Calculated properties

ordered Mo0.75W0.25Se2, 2D form by WC (remark: doubtful: it includes the strain energy of another functional's geometry) -> energy of mixing from MoSe2 and WSe2 as such sheets -0.949 meV/atom